Calculated properties

gallium- and scandium-doped Pca2_1 ZrO2 with the two dopants on 3.12% and 3.12% of the cation sites respectively and 1.56% of the O sites vacant for charge compensation (stress-free, one quasi-random Zr30GaScO63 cell, uniform polarization reversal with oxygen crossing the cation planes, through Pbcm) was studied in r²SCAN+rVV10 (remark: not checked against measurements), where its switching barrier equals 119.6 meV per formula unit, its energy of the reversed state relative to the start, with the dopants left in place equals 2.3 meV per formula unit and its spontaneous polarization (half the charge switched along c) equals 68.0 μC/cm². polar orthorhombic (Pca21) Hf0.5Zr0.5O2 with La on 6.25% of the cation sites and compensating vacancies on 1.56% of the O sites ((111) film at -3% biaxial strain, one quasi-random Hf15Zr15La2O63 cell, lowest unconstrained path found for polarization reversal in 32 formula units) was studied in r²SCAN+rVV10 (remark: not checked against measurements), where its switching barrier equals 27.3 meV per formula unit. polar orthorhombic (Pca21) HfO2 with Ce on 6.25% of the cation sites ((111) film at -1% biaxial strain, one quasi-random Hf30Ce2O64 cell, lowest unconstrained path found for polarization reversal in 32 formula units) was studied in HSE06 on r²SCAN+rVV10 geometries (remark: not checked against measurements), where its switching barrier equals 44.5 meV per formula unit. Within r²SCAN+rVV10, polar o-ZrO2 co-doped on the cation sublattice with In (6.25%) and Ta (6.25%) (stress-free, one quasi-random Zr28In2Ta2O64 cell, lowest unconstrained path found for polarization reversal in 32 formula units) (remark: not checked against measurements) is found to have a switching barrier of 38.8 meV per formula unit. polar orthorhombic (Pca21) ZrO2 with Gd on 6.25% of the cation sites and compensating vacancies on 1.56% of the O sites ((001) film at -2% biaxial strain, one quasi-random Zr30Gd2O63 cell, uniform polarization reversal with oxygen crossing the cation planes, through Pbcm) was studied in r2SCAN (remark: not checked against measurements), where its switching barrier equals 149.2 meV per formula unit, its energy of the reversed state relative to the start, with the dopants left in place equals 17.5 meV per formula unit and its spontaneous polarization (half the charge switched along c) equals 68.4 μC/cm². Ca-Ge co-doped wurtzite AlN with 12.5% Ca and 12.5% Ge on the cation sites (stress-free, one quasi-random Al36Ca6Ge6N48 cell, lowest unconstrained path found for polarization reversal in 48 formula units) was studied in HSE06 on r²SCAN+rVV10 geometries (remark: not checked against measurements), where its switching barrier equals 63.5 meV per formula unit. wurtzite Al0.67Sc0.33N with Gd on 4.17% of the cation sites (stress-free, one quasi-random Al30Sc16Gd2N48 cell, lowest unconstrained path found for polarization reversal in 48 formula units) was studied in HSE06 on r²SCAN+rVV10 geometries (remark: not checked against measurements), where its switching barrier equals 60.6 meV per formula unit. Within LDA, Ga- and F-doped o-ZrO2 (Pca2₁), Ga on 3.12% of cation sites and F on 1.56% of anion sites (stress-free, one quasi-random Zr31GaO63F cell, lowest unconstrained path found for polarization reversal in 32 formula units) (remark: not checked against measurements) is found to have a switching barrier of 30.7 meV per formula unit. Within HSE06 on r²SCAN+rVV10 geometries, Ca-Zr co-doped wurtzite AlN with 12.5% Ca and 12.5% Zr on the cation sites (stress-free, one quasi-random Al36Ca6Zr6N48 cell, uniform polarization reversal through the layered hexagonal structure) (remark: not checked against measurements) is found to have a switching barrier of 167.1 meV per formula unit. w-GaN:Y with Y at 16.7% of cation sites (stress-free, one quasi-random Ga40Y8N48 cell, uniform polarization reversal through the layered hexagonal structure) was studied in r²SCAN+rVV10 (remark: not checked against measurements), where its switching barrier equals 358.6 meV per formula unit and its energy of the reversed state relative to the start, with the dopants left in place equals 2.9 meV per formula unit. Within HSE06 on r²SCAN+rVV10 geometries, polar orthorhombic (Pca21) HfO2 ((001) film at -1% biaxial strain, uniform polarization reversal through the tetragonal structure) (remark: not checked against measurements) is found to have a switching barrier of 82.4 meV per formula unit. Within r²SCAN+rVV10, Zr-doped Pca21 HfO2, 50% of cation sites, with (010)-layered dopants occupying adjacent cation planes in sequence (stress-free, Hf16Zr16O64 cell, uniform polarization reversal with the polar and spacer layers swapping roles) (remark: not checked against measurements; another path to the same state is lower) is found to have a switching barrier of 98.9 meV per formula unit. Within PBEsol, ZrO2 (Pca2₁) doped with Ge at 3.12% of the cation sublattice (stress-free, one quasi-random Zr31GeO64 cell, uniform polarization reversal with oxygen crossing the cation planes, through Pbcm) (remark: not checked against measurements) is found to have a switching barrier of 137.7 meV per formula unit, an energy of the reversed state relative to the start, with the dopants left in place of 0.1 meV per formula unit and a spontaneous polarization (half the charge switched along c) of 70.7 μC/cm². Within PBEsol, ZrO2 (Pca2₁) doped with Ce at 6.25% of the cation sublattice ((111) film at -3% biaxial strain, one quasi-random Zr30Ce2O64 cell, uniform polarization reversal through the tetragonal structure) (remark: not checked against measurements) is found to have a switching barrier of 24.0 meV per formula unit, an energy of the reversed state relative to the start, with the dopants left in place of 10.1 meV per formula unit and a spontaneous polarization (half the charge switched along c) of 56.4 μC/cm². wurtzite GaN with Lu on 8.33% of the cation sites ((0001) film at -3% biaxial strain, one quasi-random Ga44Lu4N48 cell, lowest unconstrained path found for polarization reversal in 48 formula units) was studied in r2SCAN (remark: not checked against measurements), where its switching barrier equals 110.2 meV per formula unit. Within PBEsol, polar orthorhombic (Pca21) ZrO2 with Mn on 9.38% of the cation sites and compensating vacancies on 4.69% of the O sites (stress-free, one quasi-random Zr29Mn3O61 cell, uniform polarization reversal through the tetragonal structure) (remark: not checked against measurements; a more distorted form of the stress-free polar phase is lower; probably an upper bound; an electronic state is unsure; the tetragonal structure is no minimum here, so the path may pass by others) is found to have a switching barrier of 15.1 meV per formula unit.